Simulation summary

* α-cristobalite SiO2(101) with 4.9 single silanols per nm², surface O atom (bonded to H and Si, and to Zr of the adsorbate; level with the adsorbate-free surface's top heavy atom) beside the adsorbed product of the step O-Zr(NEtMe)3* + H2O → O-Zr(NEtMe)2(OH)* + HNEtMe (earlier: Zr(NEtMe)4 binds at O-H and loses NEtMe as HNEtMe), coverage 0.61 per nm²: r²SCAN+rVV10 (remark: the product may have lower forms) interatomic distance between bonded O and H atoms 0.97 Å, interatomic distance between bonded O and Si atoms 1.65 Å, O–Zr(ads) bond length 2.58 Å